Computed values

Calculations on substitutional calcium on the magnesium site paired with a magnesium vacancy (Ca_{Mg}–V_{Mg}) in rock salt MgO (in the lowest form on its migration path) with PBEsol (remark: not checked against measurements) yield a lowest principal value of the elastic dipole (positive if it expands the crystal) (charge -2, Fermi level at the valence band top) of 11.2 eV, a middle principal value of the elastic dipole (positive if it expands the crystal) (charge -2, Fermi level at the valence band top) of 12.7 eV and a highest principal value of the elastic dipole (positive if it expands the crystal) (charge -2, Fermi level at the valence band top) of 14.6 eV.
With HISS, we obtain for a Si dangling bond (backed by two O and one Si) with added NH2 near the interface of SiO2 on Si(001) (model 2) (0.9 Å into the amorphous SiO2 from interface 1) (remark: one site in one model; shallow levels aren't counted; a lower structure may be missing; its depth differs with its charge) a stable charge across the gap of Si of 0.00 e.
Calculations on the reaction O-Sn(NMe2)3* + H2O → O-Sn(NMe2)2(OH)* + HNMe2 (co-reactant's ligand exchange; following O-H* + Sn(NMe2)4 → O-Sn(NMe2)3* + HNMe2; the grafted Sn is bonded to one O and one OH of the surface) on hydroxylated wurtzite ZnO(0001), OH_br density = 5.6 nm⁻² (br = bridging) (1.08 nm² cell) with r2SCAN+rVV10 (remark: this method missed its lab check on barriers; a higher saddle may lie on the way; the barrier may be largely the molecule's release from another site; the polar slab has an unscreened field) yield an activation barrier (from the adsorbed state) of 1.21 eV, a transition-state energy (relative to the separated reactants) of -0.08 eV and a reverse barrier (from the adsorbed products) of 1.18 eV.
Calculations on a Si dangling bond (backed by three Si) near the interface of HfO2 on Si(001) (0.6 Å into the Si from interface 1, the upper (001) face of Si against HfO2, total charge 0, reaction: Si-H + HF → Si-F + H2) with HISS (remark: one path at one site in one model; an end point may not be fully relaxed; the path dips below its end; not checked against measurements) yield an energy of the final state relative to the neutral passivated site alone and HF in the gas of -0.21 eV.
With r2SCAN ΔSCF, we obtain for an In atom (neighbours O at 2.02, 2.07, 2.28, 2.28, 2.32 and 2.56 Å; nearest metal In at 3.07 Å; 3.96 Å from the defect) at an O vacancy (charge +2; the missing O was bonded to 1 In and 3 Ga; nearest metals Ga at 1.8 Å, Ga at 2.3 Å, In at 2.8 Å, Ga at 3.2 Å and Ga at 3.5 Å) in amorphous In-Ga-O with In:Ga = 1:2 (remark: not checked against measurements; a learned potential made the glass; without the cell's charged background, about 0.2 eV higher per unit of positive charge) a core-level In 3d binding-energy shift (relative to its element's mean in the defect-free film) of 0.28 eV.
With r2SCAN, we obtain for ZnTe (space group F-43m) doped with Li to 1.1×10²¹ cm⁻³ (6.25% substitution of Zn) (periodic array of neutral dopants, at the undoped r2SCAN+rVV10 lattice) (remark: not checked against measurements) a mean linear lattice strain if the cell were freed of -0.044 %, a linear lattice strain per dopant density of -0.40 Å³ and a calculated change in the band gap from the dopants' lattice strain alone of 0.007 eV.
With rev-vdW-DF2//r2SCAN+rVV10, we obtain for the etch step (*C)2SiF2 + HF(g) + H2O(g) → (*C)SiF3 + *CH + H2O(g) (HF breaking the Si-C back bond, with H2O as the proton's relay; once the site has reacted with 1 HF) on 4H-SiC(0001) with a single hydrogen atom chemisorbed on each first-layer Si atom (0.98 nm² cell) (remark: not checked against measurements; on the hexagonally stacked one of this polytype's two terraces; other bonds change too) a reaction energy (from the separated reactants to the separated products) of -0.56 eV and a reaction energy (from the separated reactants to the adsorbed products, before desorption) of -0.69 eV.
With PBEsol, we obtain for polar orthorhombic (Pca21) ZrO2 with Sr on 6.25% of the cation sites and compensating vacancies on 3.12% of the O sites (clamped to the polar phase's (001) plane at 0% biaxial strain, in its own lowest orientation, one quasi-random Zr30Sr2O62 cell) (remark: not checked against measurements) a shortest edge of the pseudocubic cell of 5.056 Å, a middle edge of the pseudocubic cell of 5.122 Å and a longest edge of the pseudocubic cell of 5.279 Å.
With r2SCAN on r2SCAN+rVV10 geometries, we obtain for a Si atom (bonded to H and 3 Cl) of intact adsorbed SiHCl3 on bare (111)-oriented rhodium surface (coverage 1.01 per nm²) (remark: at best metastable, as a reacted form is lower) a Bader charge of Si (ground state) of 2.81 e, a Bader charge of Si (with the core hole, counting its charge) of 1.90 e and an adsorbate's gain of Bader electrons with the core hole (which overstates the charge transfer) of 0.74.
With r2SCAN with HSE06 band edges, we obtain for C on O's site in HfSiO4 (I41/amd) (remark: the host's gap may be too narrow) a transition level above valence band (+1/0) of 2.67 eV and a transition level below conduction band (+1/0) of 4.57 eV.
Calculations on the O-transfer step from adsorbed CCHCH2CHCCHCO to the Pt(111) surface, CCHCH2CHCCHCO* → CCHCH2CHCCHC* + O* with rev-vdW-DF2 yield a C-O distance in the transition state (breaking bond) of 1.99 Å, a magnitude of the transition state's imaginary frequency (rigid slab) of 373 cm-1, a net Bader charge on the adsorbate in the transition state of -0.86 e and a zero-point correction to the forward barrier of -0.08 eV.
With LAK on r2SCAN geometries, we obtain for an O atom (bonded to 3 Ga; to 2 Ga and 1 Zn without the defect; 2.59 Å from the defect) at interstitial H (charge -1; as H on metal; nearest metals Ga at 1.6 Å, Zn at 2.0 Å, Ga at 3.1 Å, Zn at 3.1 Å and Zn at 3.2 Å) in amorphous Ga-Zn oxide (Ga:Zn = 5:1) (remark: such values missed their lab check; a learned potential made the glass; usually not the lowest form at this charge; includes a lasting rearrangement of the glass) a quadrupole coupling C_Q of ¹⁷O of 3.48 MHz.
With harmonic transition-state theory on RPBE//rev-vdW-DF2, we obtain for the reaction TiCpCl3* → TiCl3* + (Cp)* on Al-terminated γ-TiAl(110) precovered with 5.8 C2H5 per nm² (1.37 nm² cell) (remark: the surface itself rearranges; the layer rearranges into a higher form than its reference, and a lower one may exist; may include a further rebuilding of the surface; only an estimate, as no saddle converged; may be too fast, as any rise to the separated fragments isn't counted; the reactant is unbound in this method, so this means little) a log10 of the forward rate constant in s⁻¹ (200 °C) of -45.4, a log10 of the forward rate constant in s⁻¹ (300 °C) of -35.3 and a log10 of the forward rate constant in s⁻¹ (400 °C) of -28.2.
With r2SCAN with HSE06 band edges, we obtain for Bi on W's site in WO3 (P21/c) (in the growth that favours it most, with chemical potentials relative to the elements of -2.05 eV for Bi and -5.96 eV for W) (remark: not checked against measurements) a formation energy with Fermi level in mid gap of 4.06 eV.
With B3LYP-D4/C-PCM, we obtain for the second transition state in the aqueous cleavage of the Si-C bond of Si(OH)3-CH2Si(OH)3 (a cluster model of SiC or SiCO) by HF (3 further explicit waters, etchant at 1 mol/L, associative path; at this point: Si-C breaks and 3 H transfers) a Si-C distance (bond to the leaving group) of 2.873 Å and a magnitude of the imaginary frequency of 218 cm-1.
Calculations on substitutional molybdenum on the nickel site (Mo_{Ni}) in cubic Ni3Si (Pm-3m, no. 221) (rich limits set by the pure elements or spontaneous vacancies, ignoring other compounds) with r2SCAN (remark: not checked against measurements) yield a solution energy (Ni-rich, Mo from bulk Mo) of 1.71 eV and a solution energy (Si-rich, Mo from bulk Mo) of 1.13 eV.
With LDA on r2SCAN+rVV10 geometries, we obtain for a zero-bias MIM junction of FE Hf0.5Zr0.5O2(001) (Pca2_1) with W(110) on both sides (8 cation planes thick, ordered alloy, bcc W strained to fit the film, abrupt single-domain model, polarization counted from cubic fluorite, with Ru in place of the metal of the electrode's first plane at its top interface, at the bottom electrode) (remark: the same calculation in r2SCAN+rVV10 missed its lab check; an electrode reconstructed; includes any change in the interface's bonding) a change in the electron barrier on polarization switching (pointing away from the electrode minus toward it) of -0.39 eV.
With HSE06, we obtain for the iron interstitial (Fe_{i}) in rhombohedral Pb2ZrTiO6 (R3m, no. 160) (remark: this charge state isn't settled) a distance from the Fe atom to its nearest neighbour, O (charge +6) of 1.79 Å.
Calculations on one NH3 molecule in Si32C16O48H32 model of organosilicate glass (SiCOH) in which one bridge in four is CH2 (at one cell's bottleneck, in a ring of 10 Si, 3 C and 7 O atoms, centred 2.07 Å from the nearest atom of the undisturbed glass, closest contact H to O 1.94 Å) with r2SCAN on r2SCAN+rVV10 geometries (remark: not checked against measurements; the glass is a bond-switching model) yield a barrier to permeation (highest point of the easiest path through the glass, relative to the free gas) of 0.51 eV and a barrier to diffusion (highest point of the easiest path through the glass, relative to the lowest site) of 0.80 eV.
With PBEsol + harmonic transition-state theory on rescaled r2SCAN geometries and vibrations, we obtain for an additional C atom in a-Ta50C25N25 (mean over cells, no tunneling) (remark: not checked against measurements; a most stable site has a host atom moved to another place, and a lower one may have been missed; one hop may have a higher saddle; exchange with the host's own atoms wasn't searched, and may be easier; for H in metallic glasses such barriers are mostly above the measured ones; a learned potential made the glass; may be off by several orders of magnitude) a log10 of the diffusivity in m²/s (25 °C) of -59.1, a log10 of the diffusivity in m²/s (100 °C) of -48.6 and a log10 of the diffusivity in m²/s (400 °C) of -29.9.
Calculations on the reaction Si-O + HBr → Si-Br + H-O of one molecule with one Si-O bond in amorphous Si4O5N2 (at one 1.64 Å bond picked for a low transition state and for a low product, with the attacked Si bonded to 3 O and 1 N, and the leaving O to 2 Si at an angle of 94° to the bond) with PBE0-D3(BJ) on r2SCAN+rVV10 geometries (remark: barely checked against measurements; a learned potential made the glass; probably about 0.2 eV too low, to judge by coupled cluster on molecules) yield a transition-state energy (relative to the free gas and the empty glass) of -0.09 eV and an activation barrier (from the molecule's lowest state beside the bond) of 0.36 eV.
With PBEsol on r2SCAN geometries, we obtain for Os dissolved in cubic WN (Pm-3m, no. 221) (rich limits set by the pure elements or spontaneous vacancies, ignoring other compounds) (remark: not checked against measurements; a lower, disordered structure isn't counted; a lower resting form isn't counted; this route is in doubt) an equilibrium activation energy of diffusion as an interstitial, from its most stable site (W-rich) of 5.66 eV and an equilibrium activation energy of diffusion as an interstitial, from its most stable site (N-rich) of 6.75 eV.
Calculations on an O atom (bonded to 1 In, 2 Ga and 1 Zn; 2.75 Å from the defect) at interstitial H (charge -1; as H on metal; nearest metals In at 1.7 Å, Ga at 2.5 Å, Ga at 3.1 Å, Ga at 3.1 Å and In at 3.2 Å) in amorphous In-Ga-Zn oxide (In:Ga:Zn = 1:2:1) with LAK on r2SCAN geometries (remark: such values missed their lab check; a learned potential made the glass; usually not the lowest form at this charge) yield a quadrupole coupling C_Q of ¹⁷O of 4.50 MHz.
Calculations on gaseous GaMeI (name: iodo(methyl)gallium) with binary-encounter-Bethe (BEB) theory on G0W0 levels//ωB97X-D3(BJ) (remark: not checked against measurements) yield a total electron-impact ionization cross section at 8 eV of 0.0248 Å², a total electron-impact ionization cross section at 10 eV of 0.427 Å², a total electron-impact ionization cross section at 12 eV of 1.75 Å², a total electron-impact ionization cross section at 15 eV of 3.72 Å², a total electron-impact ionization cross section at 20 eV of 6.70 Å² and a total electron-impact ionization cross section at 30 eV of 10.2 Å².